At the harmonic transition-state theory on r²SCAN+rVV10//rev-vdW-DF2 level, the reaction CH3NCH2* + O* → CH3NCH* + OH* on Ru(0001) (remark: the same calculation in rev-vdW-DF2 missed its lab check on barriers) shows a log10 of the forward rate constant in s⁻¹ (200 °C, per site at unit coverages) of 0.5, a log10 of the forward rate constant in s⁻¹ (300 °C, per site at unit coverages) of 2.8, a log10 of the forward rate constant in s⁻¹ (400 °C, per site at unit coverages) of 4.4 and a log10 of the backward rate constant in s⁻¹ (300 °C, per site at unit coverages) of 3.8.
According to harmonic transition-state theory on r²SCAN+rVV10//rev-vdW-DF2, Rh(211): cyclo[C(O)CCHCH2CCHCHCH2]* → cyclo[CCCH2CHCHCCH2CH]* + O* (remark: the same calculation in rev-vdW-DF2 missed its lab check on barriers; the slab's lower magnetic state isn't used) has a log10 of the forward rate constant in s⁻¹ (200 °C) of 4.7, a log10 of the forward rate constant in s⁻¹ (300 °C) of 6.1, a log10 of the forward rate constant in s⁻¹ (400 °C) of 7.1 and a log10 of the backward rate constant in s⁻¹ (300 °C, per site at unit coverages) of 4.9.
At the harmonic transition-state theory on RPBE//rev-vdW-DF2 level, the reaction CH2C(CH)CH2* → CH2C(C)CH2* + H* on Al-terminated θ-CuAl2(001) (remark: the surface itself rearranges) shows a log10 of the forward rate constant in s⁻¹ (200 °C) of -3.5, a log10 of the forward rate constant in s⁻¹ (300 °C) of -0.5, a log10 of the forward rate constant in s⁻¹ (400 °C) of 1.6 and a log10 of the backward rate constant in s⁻¹ (300 °C, per site at unit coverages) of 2.2.
According to harmonic transition-state theory on optB88-vdW//rev-vdW-DF2, the surface reaction C2H2(ads) + O(ads) → CHC(ads) + OH(ads) on Mo(111) (remark: the same calculation in rev-vdW-DF2 missed its lab check on barriers) has a log10 of the forward rate constant in s⁻¹ (200 °C, per site at unit coverages) of 0.6, a log10 of the forward rate constant in s⁻¹ (300 °C, per site at unit coverages) of 2.8, a log10 of the forward rate constant in s⁻¹ (400 °C, per site at unit coverages) of 4.4 and a log10 of the backward rate constant in s⁻¹ (300 °C, per site at unit coverages) of 4.8.
At the harmonic transition-state theory on RPBE//rev-vdW-DF2 level, SiH2Cl* dissociation to SiHCl* and H* on NiSi(010) with mixed Ni/Si termination (indexed with b < a < c) (remark: the barrier may be too low, as DFT didn't follow the whole path) shows a log10 of the forward rate constant in s⁻¹ (200 °C) of 10.4, a log10 of the forward rate constant in s⁻¹ (300 °C) of 10.9, a log10 of the forward rate constant in s⁻¹ (400 °C) of 11.3 and a log10 of the backward rate constant in s⁻¹ (300 °C, per site at unit coverages) of 5.1.
At the harmonic transition-state theory on rev-vdW-DF2 level, the fragmentation of adsorbed SiI3N(CH3)2 into N(CH3)2 and SiI3 adspecies on Si-terminated NbSi2(10-12) (remark: this method missed its lab check on barriers; only an estimate, as no saddle converged; further bonds break past the saddle) shows a log10 of the forward rate constant in s⁻¹ (200 °C) of 12.0, a log10 of the forward rate constant in s⁻¹ (300 °C) of 12.2, a log10 of the forward rate constant in s⁻¹ (400 °C) of 12.3, a log10 of the backward rate constant in s⁻¹ (300 °C, per site at unit coverages) of 0.6 and a log10 of the reaction probability per collision from the gas (300 °C) of 0.0.
According to harmonic transition-state theory on RPBE//rev-vdW-DF2, the reaction SiF* + H* → HF* + Si* on Si-terminated C49-TiSi2(021) (axes a < c < b) has a log10 of the forward rate constant in s⁻¹ (200 °C, per site at unit coverages) of -9.2, a log10 of the forward rate constant in s⁻¹ (300 °C, per site at unit coverages) of -5.3, a log10 of the forward rate constant in s⁻¹ (400 °C, per site at unit coverages) of -2.5 and a log10 of the backward rate constant in s⁻¹ (300 °C, per site at unit coverages) of 7.2.
According to harmonic transition-state theory on optB88-vdW//rev-vdW-DF2, the reaction Ir(C2H4)2(Cp)* + O* → Ir(C2H4)2* + cyclo[CH(O)CHCHCHCH]* on Ir(111) (remark: the same calculation in rev-vdW-DF2 missed its lab check on barriers; only an estimate, as no saddle converged) has a log10 of the forward rate constant in s⁻¹ (200 °C, per site at unit coverages) of 9.2, a log10 of the forward rate constant in s⁻¹ (300 °C, per site at unit coverages) of 9.7, a log10 of the forward rate constant in s⁻¹ (400 °C, per site at unit coverages) of 10.1 and a log10 of the backward rate constant in s⁻¹ (300 °C, per site at unit coverages) of -9.3.
At the harmonic transition-state theory on RPBE//rev-vdW-DF2 level, the reaction PtCl2(CO)2* + SiCl3* → PtCl(CO)2* + SiCl4* on Si-terminated PtSi(011) (axes b < a < c) (remark: a pose with a barely broken bond is lower; further bonds break past the saddle) shows a log10 of the forward rate constant in s⁻¹ (200 °C, per site at unit coverages) of 4.6, a log10 of the forward rate constant in s⁻¹ (300 °C, per site at unit coverages) of 5.9 and a log10 of the forward rate constant in s⁻¹ (400 °C, per site at unit coverages) of 6.9.
At the harmonic transition-state theory on r²SCAN+rVV10//rev-vdW-DF2 level, Al(N(CH3)2)3* → Al(N(CH3)2)2* + N(CH3)2* on the Al/Rh-terminated RhAl(110) surface (remark: the same calculation in rev-vdW-DF2 missed its lab check on barriers) shows a log10 of the forward rate constant in s⁻¹ (200 °C) of 6.8, a log10 of the forward rate constant in s⁻¹ (300 °C) of 7.9, a log10 of the forward rate constant in s⁻¹ (400 °C) of 8.7, a log10 of the backward rate constant in s⁻¹ (300 °C, per site at unit coverages) of 7.7 and a log10 of the reaction probability per collision from the gas (300 °C) of 0.0.
At the harmonic transition-state theory on RPBE//rev-vdW-DF2 level, the reaction CH3N(CH2)CHCH(CH3)O* → CH3CH(O)CHN(CH2)CH2* + H* on Si-terminated NiSi2(111) (remark: the barrier may be too low, as DFT didn't follow the whole path) shows a log10 of the forward rate constant in s⁻¹ (200 °C) of 3.5, a log10 of the forward rate constant in s⁻¹ (300 °C) of 5.0, a log10 of the forward rate constant in s⁻¹ (400 °C) of 6.1 and a log10 of the backward rate constant in s⁻¹ (300 °C, per site at unit coverages) of 5.5.
At the harmonic transition-state theory on rev-vdW-DF2 level, the conversion of adsorbed Al(CH3)3F and adsorbed RuF4 into adsorbed Al(CH3)2F and adsorbed Ru(CH3)F4 on Al-terminated RuAl(100) (remark: this method missed its lab check on barriers; the barrier may be too low, as DFT didn't follow the whole path; only an estimate, as no saddle converged) shows a log10 of the forward rate constant in s⁻¹ (200 °C, per site at unit coverages) of 1.6, a log10 of the forward rate constant in s⁻¹ (300 °C, per site at unit coverages) of 3.7, a log10 of the forward rate constant in s⁻¹ (400 °C, per site at unit coverages) of 5.1 and a log10 of the backward rate constant in s⁻¹ (300 °C, per site at unit coverages) of 3.8.